Within DFT (PBE), Ba2TiSnO6 (No. 123) (uniaxial [110] strain of +4.5%) (remark: doubtful) is found to have a CBM effective mass of 0.41 m₀.